Relaxed structures from a DFT study of NiAl (Pm-3m); in shear on (001) along [100]

They can include metastable forms, forms that only their symmetry keeps from distorting, and reference structures, such as a clean host or a free molecule. Many lattices were held, and may come from another functional.

The crystal (NiAl), relaxed in r2SCAN with its shear strain held at 1.4% and its other strains free:
{"group": "P2/m", "cell": {"a": 2.86, "b": 2.861, "c": 2.861, "beta": 90.8}, "sites": [["Al", "1h", 0.5, 0.5, 0.5], ["Ni", "1a", 0, 0, 0]]}

The crystal (NiAl), relaxed in r2SCAN with its shear strain held at 3.5% and its other strains free:
{"group": "P2/m", "cell": {"a": 2.855, "b": 2.864, "c": 2.866, "beta": 92.0}, "sites": [["Al", "1h", 0.5, 0.5, 0.5], ["Ni", "1a", 0, 0, 0]]}

The crystal (NiAl), relaxed in r2SCAN with its shear strain held at 7% and its other strains free:
{"group": "P2/m", "cell": {"a": 2.842, "b": 2.875, "c": 2.884, "beta": 93.98}, "sites": [["Al", "1h", 0.5, 0.5, 0.5], ["Ni", "1a", 0, 0, 0]]}

The crystal (NiAl), relaxed in r2SCAN with its shear strain held at 10.5% and its other strains free:
{"group": "P2/m", "cell": {"a": 2.821, "b": 2.888, "c": 2.914, "beta": 95.92}, "sites": [["Al", "1h", 0.5, 0.5, 0.5], ["Ni", "1a", 0, 0, 0]]}

The crystal (NiAl), relaxed in r2SCAN with its shear strain held at 14% and its other strains free:
{"group": "P2/m", "cell": {"a": 2.796, "b": 2.902, "c": 2.958, "beta": 97.78}, "sites": [["Al", "1h", 0.5, 0.5, 0.5], ["Ni", "1a", 0, 0, 0]]}

The crystal (NiAl), relaxed in r2SCAN with its shear strain held at 17.5% and its other strains free:
{"group": "P2/m", "cell": {"a": 2.768, "b": 2.905, "c": 3.023, "beta": 99.53}, "sites": [["Al", "1h", 0.5, 0.5, 0.5], ["Ni", "1a", 0, 0, 0]]}

The crystal (NiAl), relaxed in r2SCAN with its shear strain held at 21% and its other strains free:
{"group": "P2/m", "cell": {"a": 2.729, "b": 2.829, "c": 3.2, "beta": 100.82}, "sites": [["Al", "1h", 0.5, 0.5, 0.5], ["Ni", "1a", 0, 0, 0]]}

The crystal (NiAl), relaxed in r2SCAN with its shear strain held at 19.25% and its other strains free:
{"group": "P2/m", "cell": {"a": 2.751, "b": 2.886, "c": 3.087, "beta": 100.27}, "sites": [["Al", "1h", 0.5, 0.5, 0.5], ["Ni", "1a", 0, 0, 0]]}

The crystal (NiAl), relaxed in r2SCAN with its shear strain held at 24.5% and its other strains free:
{"group": "P2/m", "cell": {"a": 2.678, "b": 2.738, "c": 3.42, "beta": 101.82}, "sites": [["Al", "1h", 0.5, 0.5, 0.5], ["Ni", "1a", 0, 0, 0]]}

The crystal (NiAl), relaxed in r2SCAN with its shear strain held at 28% and its other strains free:
{"group": "P2/m", "cell": {"a": 2.65, "b": 2.682, "c": 3.577, "beta": 102.94}, "sites": [["Al", "1h", 0.5, 0.5, 0.5], ["Ni", "1a", 0, 0, 0]]}

The crystal (NiAl), relaxed in r2SCAN with its shear strain held at 22.29% and its other strains free:
{"group": "P2/m", "cell": {"a": 2.709, "b": 2.792, "c": 3.284, "beta": 101.19}, "sites": [["Al", "1h", 0.5, 0.5, 0.5], ["Ni", "1a", 0, 0, 0]]}

The crystal (NiAl), relaxed in PBEsol with its shear strain held at 1.4% and its other strains free:
{"group": "Cmmm", "cell": {"a": 4.022, "b": 4.079, "c": 2.864}, "sites": [["Al", "2c", 0, 0.5, 0.5], ["Ni", "2a", 0, 0, 0]]}

The crystal (NiAl), relaxed in PBEsol with its shear strain held at 3.5% and its other strains free:
{"group": "P2/m", "cell": {"a": 2.859, "b": 2.868, "c": 2.87, "beta": 92.0}, "sites": [["Al", "1h", 0.5, 0.5, 0.5], ["Ni", "1a", 0, 0, 0]]}

The crystal (NiAl), relaxed in PBEsol with its shear strain held at 7% and its other strains free:
{"group": "P2/m", "cell": {"a": 2.845, "b": 2.877, "c": 2.889, "beta": 93.98}, "sites": [["Al", "1h", 0.5, 0.5, 0.5], ["Ni", "1a", 0, 0, 0]]}

The crystal (NiAl), relaxed in PBEsol with its shear strain held at 10.5% and its other strains free:
{"group": "P2/m", "cell": {"a": 2.823, "b": 2.89, "c": 2.922, "beta": 95.91}, "sites": [["Al", "1h", 0.5, 0.5, 0.5], ["Ni", "1a", 0, 0, 0]]}

The crystal (NiAl), relaxed in PBEsol with its shear strain held at 14% and its other strains free:
{"group": "P2/m", "cell": {"a": 2.796, "b": 2.906, "c": 2.966, "beta": 97.77}, "sites": [["Al", "1h", 0.5, 0.5, 0.5], ["Ni", "1a", 0, 0, 0]]}

The crystal (NiAl), relaxed in PBEsol with its shear strain held at 17.5% and its other strains free:
{"group": "P2/m", "cell": {"a": 2.773, "b": 2.919, "c": 3.018, "beta": 99.56}, "sites": [["Al", "1h", 0.5, 0.5, 0.5], ["Ni", "1a", 0, 0, 0]]}

The crystal (NiAl), relaxed in PBEsol with its shear strain held at 21% and its other strains free:
{"group": "P2/m", "cell": {"a": 2.735, "b": 2.848, "c": 3.183, "beta": 100.89}, "sites": [["Al", "1h", 0.5, 0.5, 0.5], ["Ni", "1a", 0, 0, 0]]}

The crystal (NiAl), relaxed in PBEsol with its shear strain held at 19.25% and its other strains free:
{"group": "P2/m", "cell": {"a": 2.755, "b": 2.882, "c": 3.099, "beta": 100.25}, "sites": [["Al", "1h", 0.5, 0.5, 0.5], ["Ni", "1a", 0, 0, 0]]}

The crystal (NiAl), relaxed in PBEsol with its shear strain held at 24.5% and its other strains free:
{"group": "P2/m", "cell": {"a": 2.687, "b": 2.754, "c": 3.4, "beta": 101.91}, "sites": [["Al", "1h", 0.5, 0.5, 0.5], ["Ni", "1a", 0, 0, 0]]}

The crystal (NiAl), relaxed in PBEsol with its shear strain held at 28% and its other strains free:
{"group": "P2/m", "cell": {"a": 2.657, "b": 2.698, "c": 3.557, "beta": 103.03}, "sites": [["Al", "1h", 0.5, 0.5, 0.5], ["Ni", "1a", 0, 0, 0]]}

The crystal (NiAl), relaxed in PBEsol with its shear strain held at 22.61% and its other strains free:
{"group": "P2/m", "cell": {"a": 2.711, "b": 2.794, "c": 3.296, "beta": 101.33}, "sites": [["Al", "1h", 0.5, 0.5, 0.5], ["Ni", "1a", 0, 0, 0]]}

The crystal (NiAl), relaxed in RPBE with its shear strain held at 1.4% and its other strains free:
{"group": "Cmmm", "cell": {"a": 4.095, "b": 4.153, "c": 2.916}, "sites": [["Al", "2c", 0, 0.5, 0.5], ["Ni", "2a", 0, 0, 0]]}

The crystal (NiAl), relaxed in RPBE with its shear strain held at 3.5% and its other strains free:
{"group": "P2/m", "cell": {"a": 2.911, "b": 2.919, "c": 2.922, "beta": 92.0}, "sites": [["Al", "1h", 0.5, 0.5, 0.5], ["Ni", "1a", 0, 0, 0]]}

The crystal (NiAl), relaxed in RPBE with its shear strain held at 7% and its other strains free:
{"group": "P2/m", "cell": {"a": 2.897, "b": 2.927, "c": 2.943, "beta": 93.98}, "sites": [["Al", "1h", 0.5, 0.5, 0.5], ["Ni", "1a", 0, 0, 0]]}

The crystal (NiAl), relaxed in RPBE with its shear strain held at 10.5% and its other strains free:
{"group": "P2/m", "cell": {"a": 2.875, "b": 2.94, "c": 2.976, "beta": 95.9}, "sites": [["Al", "1h", 0.5, 0.5, 0.5], ["Ni", "1a", 0, 0, 0]]}

The crystal (NiAl), relaxed in RPBE with its shear strain held at 14% and its other strains free:
{"group": "P2/m", "cell": {"a": 2.851, "b": 2.952, "c": 3.025, "beta": 97.76}, "sites": [["Al", "1h", 0.5, 0.5, 0.5], ["Ni", "1a", 0, 0, 0]]}

The crystal (NiAl), relaxed in RPBE with its shear strain held at 17.5% and its other strains free:
{"group": "P2/m", "cell": {"a": 2.826, "b": 2.946, "c": 3.099, "beta": 99.48}, "sites": [["Al", "1h", 0.5, 0.5, 0.5], ["Ni", "1a", 0, 0, 0]]}

The crystal (NiAl), relaxed in RPBE with its shear strain held at 21% and its other strains free:
{"group": "P2/m", "cell": {"a": 2.783, "b": 2.871, "c": 3.281, "beta": 100.76}, "sites": [["Al", "1h", 0.5, 0.5, 0.5], ["Ni", "1a", 0, 0, 0]]}

The crystal (NiAl), relaxed in RPBE with its shear strain held at 24.5% and its other strains free:
{"group": "P2/m", "cell": {"a": 2.738, "b": 2.789, "c": 3.484, "beta": 101.83}, "sites": [["Al", "1h", 0.5, 0.5, 0.5], ["Ni", "1a", 0, 0, 0]]}

The crystal (NiAl), relaxed in RPBE with its shear strain held at 28% and its other strains free:
{"group": "P2/m", "cell": {"a": 2.71, "b": 2.739, "c": 3.635, "beta": 102.98}, "sites": [["Al", "1h", 0.5, 0.5, 0.5], ["Ni", "1a", 0, 0, 0]]}

The crystal (NiAl), relaxed in RPBE with its shear strain held at 22.26% and its other strains free:
{"group": "P2/m", "cell": {"a": 2.763, "b": 2.833, "c": 3.366, "beta": 101.12}, "sites": [["Al", "1h", 0.5, 0.5, 0.5], ["Ni", "1a", 0, 0, 0]]}

The crystal (NiAl), relaxed in RPBE with its shear strain held at 19.25% and its other strains free:
{"group": "P2/m", "cell": {"a": 2.806, "b": 2.908, "c": 3.186, "beta": 100.15}, "sites": [["Al", "1h", 0.5, 0.5, 0.5], ["Ni", "1a", 0, 0, 0]]}
